compound & space group & method & result & experiment \\
\hline
Na2DyMoO4(PO4) & Ibca & DFT-r2SCAN & hole effective mass along the b axis 10 mₑ; effective hole mass parallel to a 13 mₑ; hole effective mass along the c axis 17 mₑ & - \\
Tl3PrS3 & P21/m & r²SCAN+rVV10 & effective hole mass parallel to a 0.32 mₑ; hole effective mass along the b axis 0.37 mₑ & - \\
Sm5Ru2O12 & C2/m & DFT-r2SCAN & hole effective mass along the b axis 1.3 mₑ; hole band mass in a direction inclined at 2° to [001] 17 mₑ & - \\
TlAcGeS4 & P21/m & r²SCAN+rVV10 & hole effective mass along the b axis 0.28 mₑ; valence-band hole effective mass at an angle of 5° to a 6.4 mₑ; m_h* (5° from c*) 22 mₑ & - \\
Cu3NbSe3S & R3m & DFT-r2SCAN & hole effective mass m_h* in the (001) plane 0.85 mₑ; hole effective mass along the c axis 0.96 mₑ & - \\
Nb4Pt5Ge5 & I-4 & DFT-r2SCAN & hole effective mass m_h* in the (001) plane 4.7 mₑ; hole effective mass along the c axis 0.90 mₑ & - \\
FeS2 & C2/m & DFT-r2SCAN & hole band mass in a direction inclined at 3° to [001] 0.70 mₑ; hole effective mass along the b axis 1.7 mₑ; effective hole mass along a direction tilted 3° from the normal to the b–c plane 3.7 mₑ & - \\
Sr2Co(CO3)F5 & P21/c & r²SCAN+U & effective hole mass parallel to a 2.7 mₑ & - \\
β′-As2Te3 & - & r²SCAN+rVV10 & hole effective mass along a direction 22° from [101] 0.19 mₑ; [10−1] hole mass 0.41 mₑ; hole effective mass along the b axis 0.44 mₑ & As2Te3 (monoclinic, P21/c): hole mass = 0.5 m_e (density-of-states) \\
Cd2O(OH)2 & P-3m1 & r²SCAN+rVV10 & hole effective mass m_h* in the (001) plane 1.6 mₑ; hole effective mass along the c axis 9.6 mₑ & - \\
Na3CuF7 & Cm & DFT-r2SCAN & hole effective mass along the b axis 27 mₑ & - \\
K2U7O22 & Pbam & DFT-r2SCAN & effective hole mass parallel to a 3.4 mₑ; hole effective mass along the b axis 7.7 mₑ & - \\